compound; symmetry; system; method; remark; result; expt.
La2NdCuAl2O9; P2/c; neutral point defect Vac(O); DFT (r2SCAN); 4f moments left out; vacancy-induced change in total magnetic moment 0.00 μB; -
LuTaOs2 (311); Fm-3m; -; r²SCAN+rVV10; -; work function φ 3.59 eV; -
1T-Sc2CCl2; -; -; DFT (r2SCAN); -; "elastic shear modulus 22 GPa; Young's modulus E 55 GPa"; -
tin dioxide; Pbcn; -; hybrid DFT (HSE06); -; calculated E_g^dir 3.20 eV; SnO2 (P42/mnm): band gap = 3.5 eV (approximate)
lithium dihydrogen arsenate; C2/c; -; r²SCAN+D4; -; "density 3.69 g/cm³; E_compound − E_competing phases 3 meV per atom"; -
Mn3Fe3BP2; P-62m; -; DFT (r2SCAN); -; "density 6.87 g/cm³; E_compound − E_competing phases 9 meV per atom; cohesion energy 4.52 eV/atom; density of states at the Fermi energy 0.29 per eV per atom"; -
CsBiWO6; Pnma; -; DFT (r2SCAN); -; "elastic shear modulus 63 GPa; Young's modulus E 154 GPa"; -
Ru4TeSe7; P21; -; r²SCAN+rVV10; -; atomic volume 18.1 A^3/atom; -
OsSi2P4; Cc; -; an optimally tuned hybrid (PBE-based, with a spin-orbit correction); -; calculated energy difference ΔE_g between the smallest direct and fundamental band gaps using the optimally tuned (OT) hybrid 0.00 eV; -
BaCu2O2; I41/amd; -; r²SCAN, with faces that a learned potential relaxed and DFT didn't; -; formation energy of a 5 nm nanoparticle from MLIP-relaxed slabs (no DFT relaxation) -1.381 eV/atom; -
Li8Sr2Al2Sb2Se5; R-3m; -; DFT (r2SCAN); -; heat of formation -1.30 eV/atom; -
MgIr3O6 (110); P21; -; DFT (r2SCAN); -; surface formation energy 1.69 J/m^2; -
Mg16HfSi7O32; P-43m; -; r²SCAN0; -; magnetization M 0.00 μ_B/atom; -
CsIr3O6; P-31m; -; DFT (r2SCAN); the magnetic order is undecided; "site magnetic moment (max.) 0.11 μB; saturation magnetization 0.04 T; absolute spin polarisation at the Fermi level 33 %; FM stabilisation energy against the most favourable competing order 0.0 meV per magnetic atom"; -
W5ReSi; P4/nmm; -; DFT (r2SCAN); -; magnetization M 0.00 μ_B/atom; -
Na2Mo3S4; P-1; -; DFT (r2SCAN); -; "density 4.64 g/cm³; E_compound − E_competing phases -15 meV per atom; cohesion energy 4.45 eV/atom"; -
Pt2Si; I4/mmm; -; DFT (r2SCAN); -; bulk modulus K 228 GPa; -
K2SbOF5 (10-11); P31; -; r²SCAN+rVV10; -; surface formation energy 0.30 J/m^2; -
TbEr3Br6; P2/m; -; r²SCAN+rVV10; -; "average surface energy γ_avg of the Wulff particle 0.17 J/m^2; surface area fraction of the dominant form on the equilibrium crystal shape 39 %; degree of flatness of the equilibrium particle shape 1.07; elongation of the Wulff polyhedron 5.64; sphericity (Wulff construction) 0.67; E_f of a 5 nm nanoparticle -1.648 eV/atom"; -
BaMg3Ga2Ge2O10Cl2; P21/m; -; hybrid DFT (HSE06); -; "N_v*K* (electrons, HSE06) 1; smallest principal electron effective mass (HSE06) 0.37 m_e; HSE06 conduction-band effective mass in the heavy-mass direction 0.41 m_e; smallest HSE06 direct gap between the first and second conduction bands near the band edge 0.29 eV; assured electron Fermi-surface complexity factor N_v*K* at the HSE06 level 1; assured m*_DOS,e (HSE06) 0.38 m_e"; -
Mn2CoNi; Fm-3m; -; DFT (r2SCAN); -; atomic volume 12.0 A^3/atom; -
KYMnO4; Pbcm; -; DFT (r2SCAN); -; calculated band gap E_g 0.41 eV; -
Sc2TeI4; Im-3m; -; HSE06 with spin-orbit coupling; -; calculated band gap E_g 1.86 eV; -
cubic perovskite KPaO3; -; -; r²SCAN+rVV10; -; atomic volume 16.4 A^3/atom; -